Calculated properties

With DFT (r2SCAN), we obtain for Cr3Si (trichromium silicide) in Fm-3m (remark: doubtful) a density of states N(E) averaged over approximately EF ± 0.2 eV of 0.639 states/eV per atom, a mean magnitude of the group velocity on the Fermi surface of 2.531 10⁵ m/s, a DOS spin polarization near EF of -99.98 % and a maximum spin magnetic moment on a single atom of 2.078 μB.
Calculations on Mg3TiAg4 in P4/mmm (in the Mg3ScAg4 lattice) with DFT (r2SCAN) yield a density of states N(E) averaged over approximately EF ± 0.2 eV of 0.588 states/eV per atom.
Calculations on InBiO2 in R-3m with hybrid DFT (HSE06) yield a density of states N(E) averaged over approximately EF ± 0.2 eV of 0.131 states/eV per atom.
Calculations on As2Te2Se in P21/m with MS1 (remark: doubtful) yield a density of states N(E) averaged over approximately EF ± 0.2 eV of 0.229 states/eV per atom.
Calculations on Mg2PdAl in P63/mmc with DFT-PBEsol yield a density of states N(E) averaged over approximately EF ± 0.2 eV of 0.322 states/eV per atom, a GH of 43.71 GPa, a Hill-averaged Young's modulus of 111.1 GPa, an elastic constant C11 of 151.9 GPa, an elastic constant C12 of 71.20 GPa and an elastic constant C13 of 46.19 GPa.
Calculations on MgScGa in P63/mmc with DFT (LDA) yield a density of states N(E) averaged over approximately EF ± 0.2 eV of 0.257 states/eV per atom.
Calculations on PdNiSi2 in P4/mmm (in the PdNiGa2 lattice) with HISS yield a density of states N(E) averaged over approximately EF ± 0.2 eV of 0.275 states/eV per atom and a mean magnitude of the group velocity on the Fermi surface of 8.319 10⁵ m/s.
Calculations on ScPtGa in P63/mmc with BEEF-vdW yield a density of states N(E) averaged over approximately EF ± 0.2 eV of 0.431 states/eV per atom.
Calculations on BaZnCd3 in I4mm with DFT (r2SCAN) yield a density of states N(E) averaged over approximately EF ± 0.2 eV of 0.654 states/eV per atom.
Calculations on NiGe (nickel germanide) in P4/nmm (in the NiSi lattice) with DFT-PBEsol yield a density of states N(E) averaged over approximately EF ± 0.2 eV of 0.282 states/eV per atom and a mean magnitude of the group velocity on the Fermi surface of 6.419 10⁵ m/s.
With DFT-PBEsol, we obtain for Ir2PdGa in P4/mmm a density of states N(E) averaged over approximately EF ± 0.2 eV of 0.745 states/eV per atom and a mean magnitude of the group velocity on the Fermi surface of 3.658 10⁵ m/s.
Calculations on InBiS2 in P2/c with MS-B86bl yield a density of states N(E) averaged over approximately EF ± 0.2 eV of 0.132 states/eV per atom.
With r2SCAN+rVV10, we obtain for InPbTe in R-3m (on the lattice of InGeTe) a density of states N(E) averaged over approximately EF ± 0.2 eV of 0.177 states/eV per atom.
Calculations on WOF3 in Cmcm (+1.6% isotropic strain within the (100) plane) with MGGAC yield a density of states N(E) averaged over approximately EF ± 0.2 eV of 0.705 states/eV per atom.
Calculations on ScZnAg2 in P4mm with vdW-DF2 yield a density of states N(E) averaged over approximately EF ± 0.2 eV of 0.756 states/eV per atom and a mean magnitude of the group velocity on the Fermi surface of 3.019 10⁵ m/s.
With DFT (r2SCAN), we obtain for Cu8Ag in I4/mmm a density of states N(E) averaged over approximately EF ± 0.2 eV of 0.290 states/eV per atom.